At the r2SCAN-D4//ωB97X-D3(BJ) level, the gas-phase ligand exchange Co(acac)2 + SiH2Cl2 → Co(acac)Cl + SiH2ClOC(CH3)(CHC(CH3)(O)) (acac: acetylacetonate) (remark: not checked against measurements) shows an enthalpy change of the reaction at 298 K of 51.5 kJ mol⁻¹. At the r2SCAN-D4//ωB97X-D3(BJ) level, the gas-phase protolysis TaH2Cp2Cl + HCl → TaHCp2Cl2 + H2 (remark: the same calculation in ωB97M-V missed its lab check on transition metals' reaction enthalpies) shows an enthalpy change of the reaction at 298 K of -81.9 kJ mol⁻¹. According to r2SCAN-D4//ωB97X-D3(BJ), the gas-phase ligand-exchange reaction RuF5 + Al(CH3)2Cl → RuClF4 + Al(CH3)2F (remark: not checked against measurements) has an enthalpy change of the reaction at 298 K of -80.4 kJ mol⁻¹. According to PW6B95-D3(BJ)//ωB97X-D3(BJ), the gas-phase abstraction Ru(cymene)(tmm) + CH3 → Ru(cyclo[C(CH(CH2)(CH3))CHCHC(CH3)CHCH])(tmm) + CH4 (cymene: p-cymene, tmm: trimethylenemethane) (remark: the same calculation in ωB97M-V missed its lab check on transition metals' reaction enthalpies) has an enthalpy change of the reaction at 298 K of -19.2 kJ mol⁻¹. According to PBE0-D3(BJ)//ωB97X-D3(BJ), the gas-phase oxidative addition Ir(acac)(CO)2 + GeH4 → IrH(GeH3)(acac)(CO)2 (acac: acetylacetonate) (remark: the same calculation in ωB97M-V missed its lab check on transition metals' reaction enthalpies) has an enthalpy change of the reaction at 298 K of -31.2 kJ mol⁻¹. At the ωB97M-V//ωB97X-D3(BJ) level, the abstraction reaction Nb(CH3O)5 + Cl → Nb(CH3O)4(HCHO) + HCl in the gas phase (remark: this method missed its lab check on transition metals' reaction enthalpies) shows an enthalpy change of the reaction at 298 K of -44.6 kJ mol⁻¹, a free enthalpy of reaction ΔrG at 100 °C and 1 bar of -56.3 kJ mol⁻¹, a free enthalpy of reaction ΔrG at 200 °C and 1 bar of -59.6 kJ mol⁻¹, a free enthalpy of reaction ΔrG at 300 °C and 1 bar of -63.1 kJ mol⁻¹ and a free enthalpy of reaction ΔrG at 400 °C and 1 bar of -66.7 kJ mol⁻¹. At the ωB97M-V//ωB97X-D3(BJ) level, the gas-phase ligand exchange AlHF2 + BH3 → AlH2F + BH2F (remark: not checked against measurements) shows an enthalpy change of the reaction at 298 K of 34.6 kJ mol⁻¹, a free enthalpy of reaction ΔrG at 100 °C and 1 bar of 30.6 kJ mol⁻¹, a free enthalpy of reaction ΔrG at 200 °C and 1 bar of 29.7 kJ mol⁻¹, a free enthalpy of reaction ΔrG at 300 °C and 1 bar of 28.9 kJ mol⁻¹ and a free enthalpy of reaction ΔrG at 400 °C and 1 bar of 28.0 kJ mol⁻¹. According to ωB97M-V//ωB97X-D3(BJ), the gas-phase protolysis Ta(OH)2Br3 + H2O → Ta(OH)3Br2 + HBr (remark: this method missed its lab check on transition metals' reaction enthalpies) has an enthalpy change of the reaction at 298 K of -6.0 kJ mol⁻¹, a free enthalpy of reaction ΔrG at 100 °C and 1 bar of -9.3 kJ mol⁻¹, a free enthalpy of reaction ΔrG at 200 °C and 1 bar of -10.7 kJ mol⁻¹, a free enthalpy of reaction ΔrG at 300 °C and 1 bar of -12.2 kJ mol⁻¹ and a free enthalpy of reaction ΔrG at 400 °C and 1 bar of -13.8 kJ mol⁻¹.